[r²SCAN] rhombohedral Au₂BaSn (#166), point defect Cu_{Au}, 1 in 16: N(E) within ~0.4 eV of EF = 0.411 states/eV per atom
[sX-LDA] GaAlBAs3 (Cm), (010) surface, 7.5 Å film: E_vac − E_VBM = 5.58 eV
[optB86b-vdW] orthorhombic Ir₁₃RhTi₂ (#38), far pair: N(E) within ~0.4 eV of EF = 0.790 states/eV per atom
[r²SCAN+rVV10] orthorhombic Mg₃MnN₃ (#63), neutral point defect Vac_{Mg} (5-fold site), 28-atom cell, from the pure elements: formation enthalpy = 3.42 eV
[GGA-PBEsol] rhombohedral BKO₂ (#167), neutral point defect Vac_{O} (4-fold site), 48-atom cell, from the pure elements: formation enthalpy = 5.54 eV
[MACE-MPA-0 (machine-learned potential)] ZrCuGa (Pnma): B0 = 112 GPa
[r²SCAN+D3(BJ)] orthorhombic AuIn₃SbSn (#25), point defect Ga_{Sn}, 1 in 4: N(E) within ~0.4 eV of EF = 0.423 states/eV per atom
[rev-vdW-DF2] orthorhombic FeGaMnNi₅ (#38) (remark: doubtful: it includes the strain energy of another functional's geometry): ΔE_mix vs. P-6m2 MnFe₆Ga and P-6m2 MnNi₆Ga = 29.05 meV atom⁻¹